First-principles data

Within hybrid DFT (HSE06), UZrN2 (R-3m, no. 166) is found to have a calculated band gap of 0.00 eV.

NaRhGeO4 (P-6, no. 174) was studied in r2SCAN, Reuss's bound at 300 K, where its Reuss bulk modulus at 300 K by r2SCAN equals 156.8 GPa.

Within r2SCAN+rVV10, BaBiF6 (P1) is found to have a volume of 15.4 Å³ per atom.

Within hybrid DFT (HSE06), Ge3N4 (C2/m, no. 12) is found to have a calculated band gap of 2.72 eV.